Calculated properties

tetragonal LaGa4 (space group I4/mmm, No. 139) by vdW-DF => lowest optical phonon at the zone centre (negative if imaginary) 20.23 cm⁻¹
rhombohedral InGaZnO4 (space group R3m, No. 160) by PBEsol => lowest optical phonon at the zone centre (negative if imaginary) 86.69 cm⁻¹, mean lattice thermal conductivity at 300 K 20.88 W/(m K), lattice thermal conductivity across the c axis at 300 K 23.10 W/(m K), lattice thermal conductivity along the c axis at 300 K 16.44 W/(m K), mean lattice thermal conductivity at 300 K with a single isotope of each element 21.29 W/(m K)
tetragonal Mg5PdSn (space group P4/mmm, No. 123) by SG4 => lowest optical phonon at the zone centre (negative if imaginary) 98.64 cm⁻¹
orthorhombic KInSe (space group Cmcm, No. 63) by r²SCAN => lowest optical phonon at the zone centre (negative if imaginary) -38.90 cm⁻¹
rhombohedral VTe2 (space group R3m, No. 160) by rVV10 => lowest optical phonon at the zone centre (negative if imaginary) 86.15 cm⁻¹
orthorhombic ZrAg5 (space group Cmmm, No. 65), cell parameters taken from ZrPd5 by PBEsol => lowest optical phonon at the zone centre (negative if imaginary) 133.3 cm⁻¹
trigonal Cs2AgRhCl6 (space group P-3m1, No. 164), (10-10) biaxial strain, ε∥ = +2%, ε⊥ = 0 by PBEsol => lowest optical phonon at the zone centre (negative if imaginary) 41.90 cm⁻¹, mean electronic relative permittivity 3.279, long-wavelength refractive index (mean over directions) 1.811
Ti4Mg3 (space group P6/mmm) by PET-MAD-S 1.6 (machine-learned potential) => lowest optical phonon at the zone centre (negative if imaginary) 66.78 cm⁻¹
orthorhombic Ba2GeSe4 (space group Ama2, No. 40), (001) plane strained biaxially by -0.8% by r²SCAN => lowest optical phonon at the zone centre (negative if imaginary) 32.82 cm⁻¹, mean electronic relative permittivity 5.302, long-wavelength refractive index (mean over directions) 2.303
TiFe2Co2Au (space group Imm2) by EAM (force field) => lowest optical phonon at the zone centre (negative if imaginary) 66.76 cm⁻¹
In7N3As3Sb (space group Imm2), -2.4% uniaxial strain along [001] by r²SCAN => lowest optical phonon at the zone centre (negative if imaginary) 27.36 cm⁻¹
orthorhombic TiRhPdAg (space group Pmmm, No. 47), cell parameters taken from ZrRhPdAg by HSE06 => lowest optical phonon at the zone centre (negative if imaginary) -105.8 cm⁻¹